{"formula": "Eu2 S3 Tl1", "sg": "P-3m1, #164", "xc": "r2SCAN+rVV10", "plasma frequency [eV]": 0.65, "rms Fermi velocity [×10⁵ m/s]": 0.57, "resistivity times mean free path [×10⁻¹⁶ Ω m²]": 81.1, "lowest plasma frequency [eV]": 0.04, "highest plasma frequency [eV]": 0.79, "resistivity times mean free path along best axis [×10⁻¹⁶ Ω m²]": 54.4}
{"formula": "Mg1 O6 Pt2 Rh1", "sg": "Cmmm, #65", "xc": "DFT-r2SCAN", "interband ε2 (0.5 eV)": 2.1, "interband ε2 (0.75 eV)": 1.7, "interband ε2 (1 eV)": 2.1, "interband ε2 (1.25 eV)": 2.0, "interband ε2 (1.5 eV)": 2.8, "interband ε2 (2 eV)": 4.6}
{"formula": "Cu1 F6 Li2", "sg": "Pnnm, #58", "xc": "r2SCAN shifted to the HSE06 gap", "calculated onset above band gap [eV]": 0.08, "onset of direct absorption at 10 per μm [eV]": 3.05, "direct absorption at 589 nm [per μm]": 0.00, "efficiency of an ideal solar cell 0.5 μm thick by direct absorption [%]": 7.5}
{"formula": "Ac1 Br6 Li2 Rb1", "sg": "R-3, #148", "xc": "r2SCAN+rVV10", "distance to the next valence band [eV]": 0.00}
{"formula": "Sb2 Se5 Sn2", "sg": "P-3m1, #164", "xc": "r2SCAN with spin–orbit coupling", "valence spin splitting [meV]": 0.00, "valence spin splitting coefficient α [eV Å]": 0.00, "conduction spin splitting [meV]": 0.00, "conduction spin splitting coefficient α [eV Å]": 0.00}
{"formula": "sodium orthotitanate", "sg": "P-1, #2", "xc": "DFT-r2SCAN", "electrons per atom (filled shells, Ti 3d)": 2.2, "band centre from the valence band top (filled shells, Ti 3d) [eV]": -1.77, "electrons per atom (filled shells, O 2p)": 5.1, "band centre from the valence band top (filled shells, O 2p) [eV]": -1.08}
{"formula": "Ga1 Pd14 Sc1", "sg": "P4/mmm, #123", "xc": "DFT-r2SCAN", "mean interband ε2 from 800 to 2500 nm": 51}
{"formula": "Ca3 Mg2 O12 V3", "sg": "I41/acd, #142", "xc": "r2SCAN+U", "elastic constant (C11) [GPa]": 215, "elastic constant (C12) [GPa]": 71.4, "elastic constant (C13) [GPa]": 66.0, "elastic constant (C33) [GPa]": 216, "elastic constant (C44) [GPa]": 54.5, "elastic constant (C66) [GPa]": 56.6}
{"formula": "Co3(PO4)2·H2O", "sg": "P21/c", "xc": "r2SCAN+U", "hole mass (along b) [m_e]": 13, "hole mass (along a) [m_e]": 38}
{"formula": "Li3 Pm3 Se8 Zr1", "sg": "R-3m, #166", "xc": "r2SCAN+rVV10", "formation energy [eV per atom]": -1.85}
{"formula": "Cl8 Cs6 Hg1", "sg": "R-3, #148", "xc": "r2SCAN+rVV10", "calculated least direct gap with spin-orbit coupling [eV]": 3.56}
{"formula": "α-LiSiON", "xc": "DFT-r2SCAN", "distance to the next valence band [eV]": 0.00}
{"formula": "Ga1 Se8 Ti4", "sg": "R-3m, #166", "xc": "DFT-r2SCAN", "net magnetic moment [μB per atom]": 0.03}
{"formula": "lanthanum chromium triantimonide", "sg": "Pbcm, #57", "xc": "r2SCAN+rVV10", "mean Bader charge (La) [e]": 1.49, "mean Bader charge (Cr) [e]": 0.67, "mean Bader charge (Sb) [e]": -0.72}
{"formula": "C12H30Cl2N2NiO6", "sg": "P-1, #2", "xc": "r2SCAN+rVV10", "net magnetic moment [μB per atom]": 0.04}
{"formula": "TbFe(CN)6·4H2O", "sg": "Cmcm, #63", "xc": "DFT-HSE06", "remark": "4f levels left out", "calculated band gap [eV]": 2.89}